{"formula": "zinc blende indium phosphide", "sg": "F-43m, no. 216", "case": "at p = 3 GPa", "xc": "PBEsol", "harmonic mean of the directional hole effective masses [m_0]": 0.140, "expt.": "InP (F-43m) at ambient pressure: hole mass 0.42 m_e (density-of-states)"}
{"formula": "Mg2BaP2", "sg": "P-3m1, no. 164", "xc": "mBJ", "harmonic mean of the directional hole effective masses [m_0]": 0.451}
{"formula": "cubic cadmium telluride", "case": "+1% equibiaxial strain in (001)", "xc": "RPBE", "harmonic mean of the directional hole effective masses [m_0]": 0.159, "expt.": "unstrained CdTe (F-43m): hole mass 0.63 m_e"}
{"formula": "MgPb2Se2Te", "sg": "I4/mmm, no. 139", "xc": "SCAN", "harmonic mean of the directional hole effective masses [m_0]": 0.256}
{"formula": "dolomite (MgCaC2O6)", "case": "at p = 3 GPa", "xc": "SCAN", "remark": "doubtful", "harmonic mean of the directional hole effective masses [m_0]": 4.116}
{"formula": "InAlN2", "sg": "P3m1", "xc": "GLLB-SC", "harmonic mean of the directional hole effective masses [m_0]": 0.551}
{"formula": "cubic zinc sulphide", "xc": "WC", "harmonic mean of the directional hole effective masses [m_0]": 0.351, "expt.": "hole mass 0.59 m_e (zincblende, 300 K)"}
{"formula": "Li2ZrN2", "sg": "P-3m1", "case": "+1.6% biaxial strain in the (0001) plane", "xc": "PBE", "harmonic mean of the directional hole effective masses [m_0]": 0.497}
{"formula": "Na4BrCl3", "sg": "Pm-3m", "xc": "rSCAN", "harmonic mean of the directional hole effective masses [m_0]": 1.231, "mixing energy relative to NaCl and NaBr in the Fm-3m structure [meV/atom]": 10.19}
{"formula": "α-Zr2N2S", "case": "(0001) in-plane biaxial strain of +2%, no out-of-plane cell relaxation", "xc": "LDA", "harmonic mean of the directional hole effective masses [m_0]": 0.430}
{"formula": "NiHfGe", "sg": "F-43m, no. 216", "case": "-1.2% equibiaxial strain in (001)", "xc": "PBE", "harmonic mean of the directional hole effective masses [m_0]": 0.504, "strain energy Es [meV/atom]": 3.393, "avg. in-plane stress (+ = tension) [GPa]": -3.524}
{"formula": "TlYS2", "sg": "R-3m", "case": "on the lattice of KYS2", "xc": "PBE", "harmonic mean of the directional hole effective masses [m_0]": 0.309}
{"formula": "GaYN2", "sg": "P-4m2, no. 115", "xc": "PBEsol", "harmonic mean of the directional hole effective masses [m_0]": 1.374, "VRH shear modulus G [GPa]": 32.79, "E_VRH [GPa]": 91.13, "elastic constant C11 [GPa]": 225.3, "elastic constant C12 [GPa]": 68.94}
{"formula": "zinc blende ZnTe", "case": "(001) in-plane biaxial strain of -3.6%, no out-of-plane cell relaxation", "xc": "LAK", "harmonic mean of the directional hole effective masses [m_0]": 0.243, "strain energy Es [meV/atom]": 31.64, "avg. in-plane stress (+ = tension) [GPa]": -4.621, "expt.": "unstrained ZnTe (zincblende, F-43m): hole mass 0.6 m_e"}
{"formula": "rock salt magnesium sulfide", "xc": "MS2", "harmonic mean of the directional hole effective masses [m_0]": 0.533}
{"formula": "NaNCO", "sg": "R3m", "case": "at 2.5 GPa", "xc": "r2SCAN", "harmonic mean of the directional hole effective masses [m_0]": 2.113}
{"formula": "ZrTi3Ni4Sn4", "sg": "P-43m", "xc": "PBEsol", "harmonic mean of the directional hole effective masses [m_0]": 0.852, "VRH shear modulus G [GPa]": 74.45, "E_VRH [GPa]": 188.9, "frequency of the highest optical mode at Γ in the computed cell [cm-1]": 263.4, "mixing energy relative to TiNiSn and ZrNiSn in the F-43m structure [meV/atom]": 14.07, "Poisson's ratio (Voigt–Reuss–Hill average)": 0.269, "expt.": "Ti0.75Zr0.25NiSn (alloy, half-Heusler, F-43m): shear modulus 70.2 GPa (isotropic polycrystal, printed as c44, RUS), Young's modulus 178.2 GPa (polycrystal, hot-pressed, RUS), Poisson's ratio 0.268 (polycrystal, hot-pressed)"}
{"formula": "ZnHgS2", "sg": "P63mc, no. 186", "xc": "revTPSS", "harmonic mean of the directional hole effective masses [m_0]": 0.228}
{"formula": "beta-sodium azide", "case": "at p = 2.5 GPa", "xc": "LDA", "harmonic mean of the directional hole effective masses [m_0]": 1.953}
{"formula": "InNaS2", "sg": "R-3m, no. 166", "xc": "LDA", "harmonic mean of the directional hole effective masses [m_0]": 0.744}
{"formula": "wurtzite boron phosphide", "sg": "P63mc, no. 186", "xc": "PBE+D3", "harmonic mean of the directional hole effective masses [m_0]": 0.369}
{"formula": "Al3AsSb2", "sg": "P3m1, no. 156", "case": "-3% uniaxial deformation along [0001]", "xc": "LAK", "harmonic mean of the directional hole effective masses [m_0]": 0.245, "strain energy Es [meV/atom]": 9.216, "uniaxial stress (tension positive) [GPa]": -3.435}
{"formula": "tetragonal barium peroxide", "sg": "I4/mmm, no. 139", "case": "at p = 10 GPa", "xc": "LDA", "harmonic mean of the directional hole effective masses [m_0]": 2.791}
{"formula": "Al2GaN3", "sg": "I-4m2, no. 119", "xc": "PBEsol", "harmonic mean of the directional hole effective masses [m_0]": 0.570}
{"formula": "MgKP", "sg": "P4/nmm, no. 129", "xc": "LDA", "harmonic mean of the directional hole effective masses [m_0]": 0.647}
{"formula": "KLaS2", "sg": "R-3m", "case": "at 4.5 GPa", "xc": "PBEsol", "harmonic mean of the directional hole effective masses [m_0]": 0.706}
{"formula": "w-BN", "sg": "P63mc", "xc": "SCAN", "harmonic mean of the directional hole effective masses [m_0]": 0.664}
{"formula": "B2NP", "sg": "P-4m2, no. 115", "xc": "LDA", "harmonic mean of the directional hole effective masses [m_0]": 0.255, "VRH shear modulus G [GPa]": 222.6, "E_VRH [GPa]": 508.5, "elastic constant C11 [GPa]": 533.1, "elastic constant C12 [GPa]": 35.02}
{"formula": "Al4P3N", "sg": "P-43m, no. 215", "xc": "PBEsol", "harmonic mean of the directional hole effective masses [m_0]": 0.400, "VRH shear modulus G [GPa]": 54.92, "E_VRH [GPa]": 140.1, "frequency of the highest optical mode at Γ in the computed cell [cm-1]": 517.3, "mixing energy relative to AlP and AlN in the F-43m structure [meV/atom]": 168.6, "Poisson's ratio (Voigt–Reuss–Hill average)": 0.276}
{"formula": "BAlPSb", "sg": "P3m1, no. 156", "xc": "PBE", "harmonic mean of the directional hole effective masses [m_0]": 0.264}
{"formula": "zinc silicon nitride", "sg": "R3m, no. 160", "xc": "PBEsol", "harmonic mean of the directional hole effective masses [m_0]": 0.582, "VRH shear modulus G [GPa]": 92.95, "E_VRH [GPa]": 239.2, "elastic constant C11 [GPa]": 337.0, "elastic constant C12 [GPa]": 123.5}
{"formula": "InAlP2", "sg": "P-4m2", "case": "+2.4% biaxial strain in the (100) plane, other dimensions held", "xc": "GLLB-SC", "harmonic mean of the directional hole effective masses [m_0]": 0.292}